According to PET-OMat-S (machine-learned potential), a neutral Zr vacancy (site 2 of 4) in Hf3Zr4CN6 (P1) (28-atom cell, from the pure elements) has an energy of formation of 3.82 eV.

At the r2SCAN level, a neutral Mg monovacancy in In2MgGeO6 (R3) (40-atom cell, from the pure elements) shows an energy of formation of 9.30 eV.

At the r2SCAN level, a neutral Zr monovacancy in Zr2Mo3Si4 (zirconium molybdenum silicide) (P2_1/c) (36-atom cell, from the pure elements) shows an energy of formation of 2.96 eV.

At the HSE06 level, a neutral Sc antisite on the In site in intermetallic Sc2Au3In (P-3m1) (36-atom cell, from the pure elements) (remark: doubtful: it includes the strain energy of another functional's geometry) shows an energy of formation of -0.67 eV.

According to r2SCAN, a neutral Zn monovacancy (9-fold site) in intermetallic Ca3Au2Zn9 (C2/m) (28-atom cell, from the pure elements) has an energy of formation of 0.77 eV.

At the vdW-DF-C09 level, a neutral Al monovacancy (next to 9 Al, 1 Rh and 1 Ru) in intermetallic RuRhAl12 (Amm2) (28-atom cell, from the pure elements) (remark: doubtful: it includes the strain energy of another functional's geometry) shows an energy of formation of 0.62 eV.

According to r2SCAN, a neutral Bi-on-Mo antisite in MoBiF6 (R-3) (32-atom cell, from the pure elements) has an energy of formation of 0.30 eV.

At the PET-OMAD-S (machine-learned potential) level, a neutral Au antisite on the P site in SrAuP (strontium gold phosphide) (Pmmm) (24-atom cell, from the pure elements) shows an energy of formation of 0.92 eV.